DFT results

CsSmGeS4 (P212121) | r²SCAN+rVV10 shifted to the HSE06 gap (remark: 4f levels left out) | onset of direct absorption at 1 per μm 3.66 eV | calculated onset above band gap 0.21 eV | onset of direct absorption at 10 per μm 4.18 eV | direct absorption at 589 nm 0.00 per μm | efficiency of an ideal solar cell 0.5 μm thick by direct absorption 0.7 %